Computed values

Formula & Space group & Case & Theory & Remark & E_f [eV/atom] \\
\hline
AuCrTe2 & R-3m, #166 & - & SevenNet-0 (machine-learned potential) & - & -0.18 \\
TiSn2S6 & R-3, #148 & isolated sheet, 1L nanosheet & MACE-MPA-0 (machine-learned potential) & doubtful: it includes the strain energy of another functional's geometry & -0.59 \\